## (0 0 1) Rb<sub>2</sub>Te<sub>5</sub> surface (space group C2/m), 10.2 Å slab
DFT-HSE06 results
computed VBM–CBM gap: 1.25 eV

## NbS (space group P-6m2), Fe substituting for Nb, 5.56% Fe
DFT-HSE06 results
electronic density of states near the Fermi level (within about 0.4 eV): 0.444 states/eV per atom

## Pd5Zn2Al (space group I4/mmm), (100) surface, 10.0 Å film
BEEF-vdW results
electronic density of states near the Fermi level (within about 0.2 eV): 0.352 states/eV per atom

## NaSnF2Br (space group P21/m), (010) surface, 6.1 Å film
DFT-HSE06 results
electron affinity χ: 1.53 eV

## ScHfRhCo (space group F-43m), (110) surface, 8.9 Å film
HISS results
net magnetic moment μ: 0.14 μ_B/atom

## Cd<sub>5</sub>ZnS<sub>5</sub>Te (space group P3m1), Ga<sub>Cd</sub> defect (site 1 of 5), site fraction 1/20
r²SCAN+D4 results
remark: doubtful: the moment doesn't fit the electron count, so bands are partly filled on this k-mesh
total spin magnetic moment of the cell: 0.527 μB
largest atomic spin magnetic moment: 0.069 μB

## CoPtCu2 (space group I-4m2)
MACE-MPA-0 (machine-learned potential) results
elastic stiffness c44: 91.44 GPa
ν<sub>VRH</sub>: 0.337
longitudinal sound velocity v<sub>l</sub> (polycrystalline): 4.438 km s⁻¹
isotropic aggregate V<sub>S</sub>: 2.200 km s⁻¹
Debye temperature Θ<sub>D</sub> from the average sound velocity: 314.8 K

## Hf3TaN4 (space group Pmm2), neutral C interstitial, 32-atom cell
DFT-r2SCAN results
electronic density of states near the Fermi level (within about 0.4 eV): 0.273 states/eV per atom

## PdAg8 (space group I4/mmm)
MACE-MPA-0 (machine-learned potential) results
ΔH<sub>f</sub>: -0.03 eV per atom

## Co3Al (space group P-6m2)
MS-PBEl results
electronic density of states near the Fermi level (within about 0.2 eV): 0.676 states/eV per atom
Fermi-surface average of v<sub>F</sub>: 3.257 10⁵ m/s
spin polarization near E<sub>F</sub>: -45.61 %
largest atomic spin magnetic moment: 1.829 μB

## AlB<sub>5</sub>N<sub>6</sub> (space group P3m1), Si<sub>B</sub> defect (site 3 of 5), 5% Si doping
LC-ωPBE results
remark: doubtful
computed maximum bandgap in the neighbourhood of the Fermi energy: 6.328 eV

## Hf<sub>3</sub>Zr<sub>5</sub>C<sub>4</sub>S<sub>2</sub>O<sub>2</sub> (space group Pm)
SevenNet-l3i5 (machine-learned potential) results
average volume per atom: 14.1 Å³/atom

## (11-20) YTaN<sub>2</sub> surface (space group P6<sub>3</sub>/mmc), 7.9 Å slab
DFT-r2SCAN results
E<sub>vac</sub> − E<sub>F</sub>: 3.25 eV

## SbSe<sub>2</sub> (space group R-3m), two-dimensional (2D) nanosheet, layer number N = 1
DFT (LDA) results
cleavage energy: 0.28 J m-2

## B2 PdCu
DFT-HSE06 results
electronic density of states near the Fermi level (within about 0.4 eV): 0.329 states/eV per atom

## (10-10) Y<sub>3</sub>IrNi<sub>2</sub>Al<sub>3</sub> surface (space group P-62m), 18.1 Å slab
DFT-r2SCAN results
specific surface energy: 1.57 J m-2